compound, case, method, remark, result
amorphous oxide with a metal composition of In:Ga:Zn = 1:1:2, "O atom (bonded to 1 In, 1 Ga and 1 Zn; 3.27 Å from the defect) at an O vacancy (charge 0; the missing O was bonded to 1 Ga and 2 Zn; nearest metals Zn at 1.6 Å, Ga at 1.6 Å, Zn at 2.1 Å, Zn at 3.3 Å and Ga at 3.3 Å)", HSE06 on r2SCAN geometries, such values missed their lab check; a learned potential made the glass; includes a lasting rearrangement of the glass, ¹⁷O quadrupolar coupling constant C_Q 5.51 MHz
amorphous oxide with a metal composition of In:Ga:Zn = 3:2:1, "O atom (bonded to 3 In and 1 Zn; 3.19 Å from the defect) at an O vacancy holding one H (charge -1; as H on metal; the missing O was bonded to 1 In, 1 Ga and 1 Zn; nearest metals Zn at 1.9 Å, Ga at 1.9 Å, In at 2.2 Å, Ga at 3.2 Å and In at 3.7 Å)", LAK on r2SCAN geometries, "such values missed their lab check; a learned potential made the glass; metals trap two of the electrons, and in HSE06 such forms are almost never as stable as charge +1", ¹⁷O quadrupolar coupling constant C_Q 2.34 MHz
amorphous ternary oxide containing indium and gallium in a mole ratio of 1 to 1, "O atom (bonded to 2 In and 1 Ga; 2.84 Å from the defect) at interstitial H (charge -1; as H on metal; nearest metals In at 1.7 Å, Ga at 2.7 Å, In at 2.8 Å, Ga at 2.8 Å and Ga at 3.4 Å)", HSE06 on r2SCAN geometries, such values missed their lab check; a learned potential made the glass; usually not the lowest form at this charge, ¹⁷O quadrupolar coupling constant C_Q 6.26 MHz
amorphous ternary oxide containing indium and gallium in a mole ratio of 1 to 2, "O atom (bonded to 2 In and 1 Ga; 3.98 Å from the defect) at an O vacancy holding one H (charge +1; as H on metal; the missing O was bonded to 2 In and 2 Ga; nearest metals Ga at 1.9 Å, In at 2.1 Å, In at 2.3 Å, Ga at 2.5 Å and Ga at 3.7 Å)", HSE06 on r2SCAN geometries, such values missed their lab check; a learned potential made the glass; the structure isn't a minimum in HSE06, ¹⁷O quadrupolar coupling constant C_Q 5.92 MHz
amorphous In-Ga-Zn oxide (In:Ga:Zn = 1:3:2), "O atom (bonded to 1 In and 2 Ga; 3.78 Å from the defect) at interstitial H (charge +1; as a hydroxyl; nearest metals Zn at 2.5 Å, Zn at 2.5 Å, In at 2.6 Å, In at 2.7 Å and In at 2.8 Å)", r2SCAN, "such values missed their lab check; a learned potential made the glass; the sign means little, as η is near 1", ¹⁷O quadrupolar coupling constant C_Q 3.11 MHz; ηQ 0.92
amorphous ternary oxide containing indium and zinc in a mole ratio of 5 to 1, "O atom (bonded to 3 In and 1 Zn; 2.65 Å from the defect) at an O vacancy holding two H (charge +2; as one H on metal and a hydroxyl; the missing O was bonded to 2 In and 1 Zn; nearest metals Zn at 1.9 Å, In at 2.3 Å, In at 2.5 Å, Zn at 2.7 Å and In at 3.4 Å)", LAK on r2SCAN geometries, such values missed their lab check; a learned potential made the glass, ¹⁷O quadrupolar coupling constant C_Q 2.08 MHz
amorphous ternary oxide containing gallium and zinc in a mole ratio of 1 to 2, "O atom (bonded to 2 Ga and 2 Zn; 2.92 Å from the defect) at an O vacancy holding one H (charge +1; as H on metal; the missing O was bonded to 1 Ga and 2 Zn; nearest metals Ga at 1.7 Å, Zn at 1.9 Å, Zn at 3.3 Å, Zn at 3.3 Å and Ga at 3.3 Å)", HSE06 on r2SCAN geometries, such values missed their lab check; a learned potential made the glass, ¹⁷O quadrupolar coupling constant C_Q -5.22 MHz
non-crystalline Ga2O3, "O atom (bonded to 3 Ga; 2.96 Å from the defect) at an O vacancy holding two H (charge +2; as one H on metal and a hydroxyl; the missing O was bonded to 3 Ga; nearest metals Ga at 1.8 Å, Ga at 1.8 Å, Ga at 2.3 Å, Ga at 2.9 Å and Ga at 3.3 Å)", r2SCAN, such values missed their lab check; a learned potential made the glass, ¹⁷O quadrupolar coupling constant C_Q 6.46 MHz; ηQ 0.44
amorphous ternary oxide containing indium and gallium in a mole ratio of 2 to 1, "O atom (bonded to 2 In and 1 Ga; 2.58 Å from the defect) at interstitial H (charge +1; as a hydroxyl; nearest metals In at 2.5 Å, In at 2.6 Å, In at 2.7 Å, In at 2.7 Å and Ga at 3.2 Å)", HSE06 on r2SCAN geometries, such values missed their lab check; a learned potential made the glass, ¹⁷O quadrupolar coupling constant C_Q 4.53 MHz
amorphous ternary oxide containing indium and zinc in a mole ratio of 1 to 1, "O atom (bonded to 2 In and 2 Zn; 3.34 Å from the defect) at interstitial H (charge -1; as H on metal; nearest metals In at 1.8 Å, In at 1.9 Å, Zn at 2.9 Å, Zn at 3.0 Å and Zn at 3.2 Å)", HSE06 on r2SCAN geometries, such values missed their lab check; a learned potential made the glass; usually not the lowest form at this charge, ¹⁷O quadrupolar coupling constant C_Q 3.71 MHz
amorphous oxide with a metal composition of In:Ga:Zn = 3:1:2, "O atom (bonded to 3 In and 1 Zn; 3.51 Å from the defect) at an O vacancy (charge 0; the missing O was bonded to 2 In, 1 Ga and 1 Zn; nearest metals In at 1.7 Å, Ga at 1.8 Å, In at 2.7 Å, Zn at 2.7 Å and Ga at 3.6 Å)", LAK on r2SCAN geometries, such values missed their lab check; a learned potential made the glass, ¹⁷O quadrupolar coupling constant C_Q -2.17 MHz
amorphous ternary oxide containing gallium and zinc in a mole ratio of 5 to 1, "O atom (bonded to 3 Ga; 3.44 Å from the defect) at interstitial H (charge -1; as a hydroxyl; nearest metals Ga at 2.4 Å, Zn at 2.5 Å, Zn at 2.5 Å, Ga at 2.6 Å and Ga at 2.7 Å)", LAK on r2SCAN geometries, such values missed their lab check; a learned potential made the glass; metals trap two of the electrons; includes a lasting rearrangement of the glass, ¹⁷O quadrupolar coupling constant C_Q 4.78 MHz